First-principles data

At the PET-MAD, anharmonic (SCPH), on a structure that the potential relaxed and DFT didn't level, AlNaO₄Si (I4̄) (temperature: 300) shows a lowest static frequency in the superlattice at 300 K by SCPH in a learned potential of 46 cm⁻¹, a static frequency of the softest mode that doubles the cell at 300 K by SCPH in a learned potential of 46 cm⁻¹, a static frequency of the lowest optical mode at Γ, if it's polar, at 300 K by SCPH in a learned potential of 127 cm⁻¹, an anharmonicity σ at 300 K by SCPH in a learned potential of 0.21, a vibrational free energy at 300 K by SCPH in a learned potential of 62.9 meV per atom and a temperature from which it is stable by SCPH in a learned potential of 0.0 K. At the PET-OMAD, anharmonic (SCPH) (on a structure that the potential relaxed and DFT didn't) level, Cs3Bi (Fm-3m) (temperature: 300) shows a lowest static frequency in the superlattice at 300 K by SCPH in a learned potential of -1 cm⁻¹, a static frequency of the softest mode that doubles the cell at 300 K by SCPH in a learned potential of -1 cm⁻¹, a static frequency of the lowest optical mode at Γ, if it's polar, at 300 K by SCPH in a learned potential of 37 cm⁻¹, an anharmonicity σ at 300 K by SCPH in a learned potential of 0.53 and a vibrational free energy at 300 K by SCPH in a learned potential of -129.5 meV per atom. According to PET-MAD, anharmonic (SCPH), on a structure that the potential relaxed and DFT didn't, SrBiO2Cl (Cmcm) (temperature: 300) has a lowest static frequency in the superlattice at 300 K by SCPH in a learned potential of 11 cm⁻¹, a static frequency of the softest mode that doubles the cell at 300 K by SCPH in a learned potential of 17 cm⁻¹, a static frequency of the lowest optical mode at Γ, if it's polar, at 300 K by SCPH in a learned potential of 79 cm⁻¹, an anharmonicity σ at 300 K by SCPH in a learned potential of 0.23, a vibrational free energy at 300 K by SCPH in a learned potential of -6.9 meV per atom and a temperature from which it is stable by SCPH in a learned potential of 0.0 K. According to PET-OMAD, anharmonic (SCPH) (on a structure that the potential relaxed and DFT didn't), RbSbSn₃Te₅ (Cm) (temperature: 300) has a lowest static frequency in the superlattice at 300 K by SCPH in a learned potential of 12 cm⁻¹, a static frequency of the softest mode that doubles the cell at 300 K by SCPH in a learned potential of 13 cm⁻¹, a static frequency of the lowest optical mode at Γ, if it's polar, at 300 K by SCPH in a learned potential of 14 cm⁻¹, an anharmonicity σ at 300 K by SCPH in a learned potential of 0.39, a vibrational free energy at 300 K by SCPH in a learned potential of -83.7 meV per atom and a temperature from which it is stable by SCPH in a learned potential of 40 K. According to PET-MAD, anharmonic (SCPH), on a structure that the potential relaxed and DFT didn't, CsCu₃S₂ (P3̄m1) (temperature: 300) has a lowest static frequency in the superlattice at 300 K by SCPH in a learned potential of 17 cm⁻¹, a static frequency of the softest mode that doubles the cell at 300 K by SCPH in a learned potential of 24 cm⁻¹, a static frequency of the lowest optical mode at Γ, if it's polar, at 300 K by SCPH in a learned potential of 55 cm⁻¹, an anharmonicity σ, with zero-point motion, at 300 K by SCPH in a learned potential of 0.29, a vibrational free energy at 300 K by SCPH in a learned potential of -42.1 meV per atom and a temperature from which it is stable by SCPH in a learned potential of 0.0 K. At the PET-OMat, anharmonic (SCPH), on a structure that the potential relaxed and DFT didn't level, Ba2Sr (Cmcm) (temperature: 300) shows a lowest static frequency in the superlattice at 300 K by SCPH in a learned potential of 10 cm⁻¹, a static frequency of the softest mode that doubles the cell at 300 K by SCPH in a learned potential of 10 cm⁻¹, an anharmonicity σ, with zero-point motion, at 300 K by SCPH in a learned potential of 0.24, a vibrational free energy at 300 K by SCPH in a learned potential of -108.4 meV per atom and a temperature from which it is stable by SCPH in a learned potential of 0.0 K. According to PET-MAD, anharmonic (SCPH), on a structure that the potential relaxed and DFT didn't, cubic magnesium hexafluorozirconate (temperature: 300) has a lowest static frequency in the superlattice at 300 K by SCPH in a learned potential of 16 cm⁻¹, a static frequency of the softest mode that doubles the cell at 300 K by SCPH in a learned potential of 16 cm⁻¹, an anharmonicity σ at 300 K by SCPH in a learned potential of 0.27, a vibrational free energy at 300 K by SCPH in a learned potential of 13.1 meV per atom and a temperature from which it is stable by SCPH in a learned potential of 160 K. According to PET-OMAD, anharmonic (SCPH), on a structure that the potential relaxed and DFT didn't, Al₂GaZr (I4/mmm) (temperature: 300) has a lowest static frequency in the superlattice at 300 K by SCPH in a learned potential of 34 cm⁻¹, a static frequency of the softest mode that doubles the cell at 300 K by SCPH in a learned potential of 62 cm⁻¹, an anharmonicity σ, with zero-point motion, at 300 K by SCPH in a learned potential of 0.16, a vibrational free energy at 300 K by SCPH in a learned potential of -4.1 meV per atom and a temperature from which it is stable by SCPH in a learned potential of 0.0 K. According to PET-OMAD, anharmonic (SCPH), on a structure that the potential relaxed and DFT didn't, CN₃Zr₄ (P4/mmm) (temperature: 300) has a lowest static frequency in the superlattice at 300 K by SCPH in a learned potential of 69 cm⁻¹, a static frequency of the softest mode that doubles the cell at 300 K by SCPH in a learned potential of 69 cm⁻¹, an anharmonicity σ at 300 K by SCPH in a learned potential of 0.16, a vibrational free energy at 300 K by SCPH in a learned potential of 39.9 meV per atom and a temperature from which it is stable by SCPH in a learned potential of 0.0 K. At the PET-OMAD, anharmonic (SCPH) (on a structure that the potential relaxed and DFT didn't) level, FO₂RbSe (Pc) (temperature: 300) shows a lowest static frequency in the superlattice at 300 K by SCPH in a learned potential of -24 cm⁻¹, a static frequency of the softest mode that doubles the cell at 300 K by SCPH in a learned potential of -24 cm⁻¹, a static frequency of the lowest optical mode at Γ, if it's polar, at 300 K by SCPH in a learned potential of 40 cm⁻¹ and an anharmonicity σ at 300 K by SCPH in a learned potential of 0.38. At the PET-OMAD, anharmonic (SCPH), on a structure that the potential relaxed and DFT didn't level, CdRbScTe₃ (Cmcm) (temperature: 300) shows a lowest static frequency in the superlattice at 300 K by SCPH in a learned potential of 14 cm⁻¹, a static frequency of the softest mode that doubles the cell at 300 K by SCPH in a learned potential of 14 cm⁻¹, a static frequency of the lowest optical mode at Γ, if it's polar, at 300 K by SCPH in a learned potential of 34 cm⁻¹, an anharmonicity σ, with zero-point motion, at 300 K by SCPH in a learned potential of 0.29, a vibrational free energy at 300 K by SCPH in a learned potential of -67.8 meV per atom and a temperature from which it is stable by SCPH in a learned potential of 0.0 K. According to PET-OMat, anharmonic (SCPH) (on a structure that the potential relaxed and DFT didn't), elpasolite Cs2NaLaCl6 (Fm-3m) (temperature: 300) has a lowest static frequency in the superlattice at 300 K by SCPH in a learned potential of -8 cm⁻¹, a static frequency of the softest mode that doubles the cell at 300 K by SCPH in a learned potential of -7 cm⁻¹, an anharmonicity σ at 300 K by SCPH in a learned potential of 0.42, a vibrational free energy at 300 K by SCPH in a learned potential of -77.2 meV per atom and a temperature from which it is stable by SCPH in a learned potential of 340 K. At the PET-OMAD, anharmonic (SCPH) (on a structure that the potential relaxed and DFT didn't) level, AgBr₂Li (R3̄m) (temperature: 300) shows a lowest static frequency in the superlattice at 300 K by SCPH in a learned potential of 17 cm⁻¹, a static frequency of the softest mode that doubles the cell at 300 K by SCPH in a learned potential of 31 cm⁻¹, an anharmonicity σ at 300 K by SCPH in a learned potential of 0.51, a vibrational free energy at 300 K by SCPH in a learned potential of -59.7 meV per atom and a temperature from which it is stable by SCPH in a learned potential of 0.0 K.